Simulation summary

Calculations on SrLaAgSe3 [P21/m] with r2SCAN+rVV10 yield an elastic constant (C44) of 24.3 GPa, an elastic constant (C55) of 10.8 GPa, an elastic constant (C66) of 28.3 GPa, an elastic constant (C15) of 13.3 GPa, an elastic constant (C25) of 3.7 GPa and an elastic constant (C35) of 11.2 GPa.
With r2SCAN meta-GGA, we obtain for Sr3TeO6 [R-3] an elastic constant (C15) of 6.0 GPa.